Calculated properties

| compound | symmetry | case | theory | remark | result | experiment |
|---|---|---|---|---|---|---|
| GeHo₂MgO₆ | P2₁/c | - | r2SCAN | - | volumetric mass density 8.04 g/cm^3; formation energy ΔE_cp relative to the most competing phases -7 meV/atom | - |
| Sb₄Te₃ | R-3m | - | Meep, on r2SCAN+rVV10 | - | wire-grid PER at 193 nm 10.8 dB; wire-grid polarizer transmittance at 193 nm 23 % | - |
| zincblende indium(III) antimonide | - | temperature: 300 | r2SCAN | without scattering by electrons | largest principal value of the r2SCAN BTE lattice thermal conductivity tensor at 300 K 16.03 W/m-K; isotopically pure average lattice thermal conductivity at 300 K (r2SCAN, BTE) 16.14 W/m-K; r2SCAN-BTE κ_l ∥ a at 300 K 16.03 W/m-K; r2SCAN lattice thermal conductivity κ_L in the b direction at 300 K from the phonon Boltzmann equation 16.03 W/m-K; lattice thermal conductivity along the c axis at 300 K (BTE, r2SCAN) 16.03 W/m-K | thermal conductivity 18 W/(m K) (1e+17 carriers per cm³, 273 K, n-type), thermal conductivity 0.18 W/(cm K) (300 K) |
| B2F4 | P21/c | - | rev-vdW-DF2 | - | magnetization M 0.00 Bohr magnetons per atom | - |
| S₃V | P2₁/m | - | r2SCAN+rVV10 | - | maximum local magnetic moment 1.07 μ_B; saturation magnetisation μ_0M_s 0.00 T; FM stabilisation energy against the most favourable competing order -36 meV per magnetic atom | - |
| (021) In₂IrLa surface | Pbcm | - | r2SCAN | - | surface formation energy 0.99 J/m² | - |
| Ge₂SrZn₂ | I4/mmm | - | r2SCAN, with independent particles | - | film k at 365 nm 3.19; refractive index n of the film at 365 nm 2.59 | - |
| MgHgCd2S4 | Pmn21 | - | r2SCAN+rVV10 | - | magnetization M 0.00 Bohr magnetons per atom | - |